Simulation summary

GGA-PBE predicts that VGe2Sb(11-20) (space group R3m, No. 160) (3.6 Å thick layer) (remark: doubtful: it includes the strain energy of another functional's geometry) has a γ_surf of 0.6 J/m^2. rVV10 gives a nanosheet of TiSTe (space group P3m1, No. 156) (2 monolayers) (remark: doubtful) a density of states within about 0.2 eV of the Fermi energy of 0.396 states/eV per atom. PBEsol+D3(BJ) predicts that Ga2AlAs3(100) (space group Imm2, No. 44) (10.2 Å thick layer) (remark: doubtful: it includes the strain energy of another functional's geometry) has a γ_surf of 1.0 J/m^2. GGA-PBEsol predicts that LiBeAs(100) (space group P4/nmm, No. 129) (11.3 Å thick layer) has a conduction band minimum below the vacuum level of 3.0 eV. GGA-PBEsol predicts that a nanosheet of Sn2PtSSe5 (remark: doubtful) has an E_vac − E_VBM of 5.7 eV. DFT-LDA predicts that a sheet of NbBiCl (space group P3m1) (1 layer) has a ΔE_f of -0.6 eV atom⁻¹. GGA-PBEsol predicts that Al4As3P (space group P-43m) has a bulk modulus K of 76 GPa. GGA-PBEsol predicts that a neutral Zn vacancy defect in ZnTe (zinc telluride) (32-atom cell, Te-rich growth conditions) has a defect formation enthalpy ΔH_f of 1.1 eV. GGA-PBEsol gives a thin film exposing the (100) face of Pd2Ni3 (~7 Å thick ({211} of the parent cubic lattice), outermost Pd replaced by Au) an E_vac − E_F of 5.1 eV. r²SCAN predicts that MgLaGa (space group P31m) has a density of states within about 0.4 eV of the Fermi energy of 0.418 states/eV per atom. r²SCAN predicts that ThAu2Al2 (space group P4/nmm, No. 129) has a density of states within about 0.4 eV of the Fermi energy of 0.377 states/eV per atom. GGA-PBEsol gives a neutral Nb vacancy defect in a sheet of NbSe2 (niobium(IV) selenide) (36-atom supercell) a vertical distance between the top and bottom atoms of 3.453 angstrom, an avg. 1NN radial relaxation around the defect (+ outward, − inward) of 0.029 angstrom and a maximum host-atom displacement of 0.106 angstrom.